DFT results

InGaZnO4 in a low-density amorphous state at 5.53 g/cm³, O atom (bonded to 2 Ga and 1 Zn; 3.85 Å from the defect) at an O vacancy (charge 0; the missing O was bonded to 1 In, 1 Ga and 2 Zn; nearest metals In at 1.9 Å, Zn at 2.0 Å, Zn at 2.2 Å, Ga at 2.3 Å and Zn at 3.6 Å); r2SCAN (remark: such values missed their lab check; a learned potential made the glass); ¹⁷O quadrupolar coupling constant C_Q 4.58 MHz; asymmetry η_Q of the quadrupole coupling tensor 0.43